Simulation summary

When a Sb-for-S substitution (Sb$_\text{S}$) in a sheet of HfS$_{2}$ (with 7.14% antimony) is calculated with hybrid DFT (HSE06), the electron work function is 5.69 eV.
When the (100) tetragonal SnSi$_{2}$ surface (space group I$\bar{4}$m2, tetragonal) (slab thickness 4.1 Å, H-passivated) is calculated with DFT (r2SCAN), the ionisation energy is 4.96 eV.
When a Si-for-P substitution (Si$_\text{P}$) (4-fold site) in gamma-P$_{3}$N$_{5}$ (substituted fraction x = 1/12) is calculated with DFT (LDA) (remark: doubtful: it includes the strain energy of another functional's geometry), the energy of substitution is 0.49 eV.
When a W-for-Ti substitution (W$_\text{Ti}$) in rhombohedral CrTiN$_{2}$ (space group R$\bar{3}$m, rhombohedral) (substituted fraction x = 1/7) is calculated with DFT-PBEsol, the energy of substitution is 3.66 eV.
When the (11$\bar{2}$0) trigonal EuZn$_{2}$PAs surface (space group P3m1, trigonal) (4.1 Å thick film) is calculated with DFT-PBEsol, the CBM depth below vacuum is 3.15 eV.
When the (110) cubic K$_{2}$TlIn surface (space group F$\bar{4}$3m, cubic) (5.8 Å thick film) is calculated with DFT-PBE, the surface energy per unit area is 0.10 J m-2.
When monoclinic GaAl$_{3}$PSb$_{3}$ (space group Pm, monoclinic) is calculated with DFT (r2SCAN), the ΔH$_{f}$ is -0.31 eV per atom.
When a sheet of Ge2CO2 (space group I-4m2) (3 layers) is calculated with PBE+D3(BJ), the ionisation energy is 7.51 eV.